Computed values

r²SCAN run on sodium deposited on β-Ga₂O₃(100) finished: interface energy per unit area = -2.01 J/m²
r²SCAN run on MoIr₃ deposited on 6H-SiC(000-1) finished: interface energy per unit area = 0.89 J/m²
r²SCAN run on Ca₃Au deposited on InGaP₂(001) finished: interface energy per unit area = -1.80 J/m²
r²SCAN run on VPt₂ deposited on α-Ga₂O₃(11-20) finished: interface energy per unit area = 1.17 J/m²
r²SCAN run on Ni₃Sn₄ deposited on AlGaN₂(000-1) finished: interface energy per unit area = 2.01 J/m²
r²SCAN run on YSn₃ deposited on indium arsenide (001) finished: interface energy per unit area = -0.24 J/m²
r²SCAN run on hafnium nitride deposited on aluminum phosphide (001) finished: interface energy per unit area = 1.23 J/m²
r²SCAN run on ditungsten boride deposited on F-terminated diamond(110) finished: interface energy per unit area = -2.03 J/m²
r²SCAN run on TiSi on Si(111), with segregated Ga finished: interface energy per unit area = 1.25 J/m²
r²SCAN run on Nb2Se3 on Si(111) finished: interface energy per unit area = 0.79 J/m²
r²SCAN run on ZrRu₂ deposited on α-Ga₂O₃(0001) finished: interface energy per unit area = -1.53 J/m²
r²SCAN run on tin deposited on AlGaAs₂(110) finished: interface energy per unit area = 0.59 J/m²
r²SCAN run on ScGa deposited on aluminum nitride (0001) finished: interface energy per unit area = 1.50 J/m²
r²SCAN run on WSi2 on AlN(0001) finished: interface energy per unit area = 2.73 J/m²
r²SCAN run on ditantalum silicide deposited on silicon(111), with segregated Sb finished: interface energy per unit area = 1.49 J/m²
r²SCAN run on Rh2Si on 3C-SiC(110) finished: interface energy per unit area = 1.64 J/m²
r²SCAN run on scandium dihydride deposited on diamond(110) finished: interface energy per unit area = 2.98 J/m²
r²SCAN run on Ti₂AlN deposited on silicon(001) finished: interface energy per unit area = -0.17 J/m²
r²SCAN run on TaPd₃ deposited on gallium nitride (000-1) finished: interface energy per unit area = 0.97 J/m²
r²SCAN run on YNi₃ deposited on silicon(111) finished: interface energy per unit area = -0.49 J/m²
r²SCAN run on V₂Ga₅ deposited on zinc oxide (10-10) finished: interface energy per unit area = -0.05 J/m²
r²SCAN run on Pd₂Ga deposited on aluminum antimonide (001) finished: interface energy per unit area = 0.31 J/m²
r²SCAN run on copper disulfide deposited on silicon(110) finished: interface energy per unit area = -0.64 J/m²
r²SCAN run on PtPb₄ deposited on AlGaN₂(10-10) finished: interface energy per unit area = 1.55 J/m²